DFT results

| Crystal | Case | Method | Remark | Common logarithm of the rate constant of the back reaction in s⁻¹ per site, at 300 °C and unit coverages |
|---|---|---|---|---|
| N2H4* + F* → NH2NH* + HF* on Mo(110) predosed to 7.1 F per nm² | simulation cell of 1.12 nm² in the surface plane | harmonic transition-state theory on RPBE//rev-vdW-DF2 | the layer rearranges into a higher form than its reference, and a lower one may exist; an adsorbed state may be short-lived | 9.7 |
| TiBr4* + H* reaction yielding TiBr3* + HBr* on the Si-terminated (021) face of TiSi2 in the C49 structure (axis convention a < c < b) | - | harmonic transition-state theory on RPBE//rev-vdW-DF2 | the surface itself rearranges; probably too high; only an estimate, as no saddle converged | 13.1 |
| transfer of SiI3 from adsorbed cyclo[CH(SiI3)CHCHCHCH] to the Si-terminated (112) face of tetragonal MoSi2 to leave adsorbed Cp | - | harmonic transition-state theory on rev-vdW-DF2 | this method missed its lab check on barriers; the surface itself rearranges | 1.4 |